Calculated properties

DFT-PBEsol run on β-Zn2V2O7 finished: hole effective mass (harmonic mean over directions) = 1.819 mₑ
DFT-PBEsol run on Ga5AlN2P4 [Cm] finished: minimum distance from N to its nearest neighbors = 1.968 Å, longest N bond length in the first coordination shell = 2.084 Å
PET-OMat-S (machine-learned potential) run on MgBiVO5 [P21/c], +2.4% (001) biaxial strain finished: V/N = 15 Å3/atom
SevenNet-l3i5 (machine-learned potential) run on InP [R-3m] finished: bulk elastic modulus = 42 GPa; vs expt.: InP (zincblende, F-43m): bulk modulus = 72 GPa
rSCAN run on InGaSeTe, nanosheet (remark: doubtful) finished: electron affinity (EA) = 4.6 eV
DFT-PBE run on Al5As4Sb [R3m] finished: computed minimum direct band gap = 0.637 eV
PET-OMat-S (machine-learned potential) run on MnBi [P63/mmc], -2.25% (11-20) biaxial strain finished: V/N = 23 Å3/atom
MACE-MPA-0 (machine-learned potential) run on WMo [Cmmm], -2.4% biaxial strain in the (001) plane (remark: without LO-TO splitting) finished: ω_max(Γ) = 243 1/cm
PET-MAD-S 1.6+D3(BJ) (machine-learned potential) run on K5AuPBi [P63mc] finished: V/N = 36 Å3/atom
PBE+D3(BJ) run on MgIn2Se4 [I-42d] finished: computed minimum direct band gap = 1.089 eV
PBE+D3 run on NaTlSb2Te4 [C2/m] finished: enthalpy of formation = -0.4 eV atom⁻¹
PET-OMat-S (machine-learned potential) run on TlGaSeTe [Fmmm] finished: V/N = 30 Å3/atom
PW91 run on CrCoSeTe [P3m1] finished: magnetic moment = 1.2 μB/atom
DFT-HSE06 run on Rb2NiF6 [Fm-3m], +3% (001) biaxial strain finished: computed band gap = 4.4 eV
PBE+D3(BJ) run on ZrPtS4 [P2/m], -1.6% (100) biaxial strain finished: lowest Γ-point phonon frequency excluding acoustic modes (imaginary reported as negative) = -118.2 1/cm
DFT-PBEsol run on YAl2BO6 [R32], on the lattice of LaAl2BO6 finished: average distance from each atom to its closest neighbor = 1.701 Å, ⟨d_NN⟩ (Y site, 3-fold coordination) = 2.075 Å
GFN1-xTB (tight binding) run on GeSi7C8 [P3m1] finished: average electron effective mass = 0.60 mₑ
GFN1-xTB (tight binding) run on InGaAlP3 [P3m1] finished: lowest Γ-point phonon frequency excluding acoustic modes (imaginary reported as negative) = 33.58 1/cm
DFT-PBEsol run on TaMoC2 [P-6m2], at 3 GPa finished: density of states at the Fermi level = 0.368 states/eV per atom, mean Fermi velocity ⟨v_F⟩ = 4.729 10⁵ m/s
DFT (LDA) run on B3PAsSb [P3m1] finished: second-order elastic constant C33 = 337.3 GPa, second-order elastic constant C44 = 105.1 GPa, Poisson's ratio ν_H in the Hill approximation = 0.169, Vickers hardness H_V from an empirical formula = 17.68 GPa, v_L (polycrystal) = 7.586 km/s, transverse sound velocity v_t of the polycrystalline aggregate = 4.789 km/s
DFT (LDA) run on HfZrO4 [I41/a] (remark: doubtful: it includes the strain energy of another functional's geometry) finished: enthalpy of formation = -3.9 eV atom⁻¹
DFT-PBEsol run on MnPdNi2 [Pmmm] finished: mass per unit volume = 9.729 g/cm^3, average distance from each atom to its closest neighbor = 2.504 Å, lattice parameter a = 2.605 Å, cell parameter along the b axis = 3.482 Å, cell parameter along the c axis = 5.247 Å, ⟨d_NN⟩ (Pd site, 12-fold coordination) = 2.591 Å
DFT-r2SCAN run on Nb4CN2 [I4/mmm] finished: D(E) averaged from about 0.2 eV below to about 0.2 eV above E_F = 0.437 states/eV per atom
rev-vdW-DF2 run on Sn2SbVO6 [Amm2] finished: enthalpy of formation = -1.7 eV atom⁻¹